[r2SCAN] orthorhombic Ba4AlNbO8 (space group Cmmm, #65): computed direct-gap volume deformation potential a_V = 0.07 eV, bulk modulus B = 110 GPa
[r2SCAN+rVV10] triclinic Hg2(H2S)(SH) (space group P1, #1): L* value = 53, CIE a* = 3, CIELAB b* = -4, CIE 1976 a,b chroma = 5
[r2SCAN] hexagonal MgNi2Si (space group P6_3/mmc, #194): avg. Bader charge (Mg) = 1.61 e, avg. Bader charge (Ni) = -0.85 e, avg. Bader charge (Si) = 0.09 e
[r2SCAN] CrIr3 (space group Pmmn): avg. Bader charge (Cr) = 1.10 e, avg. Bader charge (Ir) = -0.37 e
[r2SCAN] orthorhombic Ti3V2Al3 (space group Immm, #71): C11 = 144 GPa, C12 = 113 GPa, C13 = 98.8 GPa, C22 = 243 GPa, C23 = 16.1 GPa, C33 = 224 GPa
[r2SCAN] monoclinic LiScPu2S4 (space group P2/m, #10): magnetic moment per atom = 0.00 μ_B/atom
[r2SCAN] tetragonal MgHfIr2 (space group P4/mmm, #123): N(E_F) = 0.11 per eV per atom
[r2SCAN] tetragonal TiNbAl2 (space group I-4m2, #119): avg. Bader charge (Ti) = 0.99 e, avg. Bader charge (Nb) = -0.56 e, avg. Bader charge (Al) = -0.22 e
[r2SCAN] orthorhombic TlCuPu2O8 (space group Cmmm, #65): atomic volume = 13.3 Å3/atom
[r2SCAN+rVV10] LiBaScBr6 (space group P-31c): in-plane electron effective mass m*_ab = 16 mₑ, electron effective mass along c = 12 mₑ
[r2SCAN+rVV10] C14H17N3S (space group P-1): atomic volume = 9.3 Å3/atom
[r2SCAN] orthorhombic Li2MgGeS4 (space group Pmn2_1, #31): electron effective mass m_e* along the a direction = 0.47 mₑ, electron effective mass along c = 1.1 mₑ, electron effective mass along [010] = 2.0 mₑ
[r2SCAN] HfMoSn4 (space group I4/mcm): C11 = 186 GPa, C12 = 56.1 GPa, C13 = 63.1 GPa, C33 = 215 GPa, C44 = 59.4 GPa, C66 = 70.5 GPa
[r2SCAN] orthorhombic Nb12NiGa3 (space group Pmmm, #47): Nb 4d projected DOS at the Fermi level (states/eV per Nb atom) = 1.24, Ni 3d projected DOS at the Fermi level (states/eV per Ni atom) = 0.82, Ga 4s projected DOS at the Fermi level (states/eV per Ga atom) = 0.039, Ga 4p projected DOS at the Fermi level (states/eV per Ga atom) = 0.32
[r2SCAN] tetragonal K2PaTeO6 (space group P4mm, #99): atomic volume = 15.2 Å3/atom
[r2SCAN] tetragonal Mg3Pd12Te (space group P4/mmm, #123): formation energy = -0.40 eV atom⁻¹
[r2SCAN] tetragonal Sc5Ni2Pt (space group I4/mcm, #140): computed energy gap including spin-orbit interaction = 0.00 eV
[r2SCAN] LaScAs2 (space group R-3m): plasma energy = 1.50 eV, v_F,rms = 4.98 ×10⁵ m/s, ρ_0λ product = 110 ×10⁻¹⁶ Ω m², smallest intraband plasma frequency = 1.48 eV, max. plasma freq. = 1.55 eV, ρλ product along the best axis = 105 ×10⁻¹⁶ Ω m²
[r2SCAN] cubic U6Fe16Si7 (space group Fm-3m, #225): ρ = 9.93 g/cc
[r2SCAN] tetragonal HfPd9Ag2 (space group P4/mmm, #123): unscreened free-carrier plasma energy ħω_p = 4.12 eV, quasi-static Q_LSPR (−ε_1/ε_2) at 633 nm = 0.30, total solar absorptance of an opaque surface = 36 %, luminous transmittance T_lum for a 10 nm thin film = 24 %, hyperbolic spectral bandwidth Δ(ħω) = 0.00 eV, mean imaginary dielectric constant ε₂ due to interband transitions at wavelengths of 800 to 2500 nm = 50
[r2SCAN] Ba2PdPt2 (space group C2/c): avg. Bader charge (Ba) = 1.23 e, avg. Bader charge (Pd) = -0.56 e, avg. Bader charge (Pt) = -0.95 e
[r2SCAN] monoclinic NiIr5Ga6 (space group P2/m, #10): absorption cross section per particle volume (C_abs/V) for a small sphere immersed in water, 400 to 700 nm = 17 μm²/μm³, absorption cross section per particle volume (C_abs/V) for a small sphere immersed in water, 700 to 1350 nm = 5.9 μm²/μm³
[r2SCAN] hexagonal NbAs (space group P6_3/mmc, #194): imaginary part of the interband dielectric function at 0.5 eV = 55, imaginary part of the interband dielectric function at 0.75 eV = 46, imaginary part of the interband dielectric function at 1 eV = 42, imaginary part of the interband dielectric function at 1.25 eV = 43, imaginary part of the interband dielectric function at 1.5 eV = 37, imaginary part of the interband dielectric function at 2 eV = 18
[r2SCAN] Ac2MnScS6 (space group P21/c): atomic volume = 23.1 Å3/atom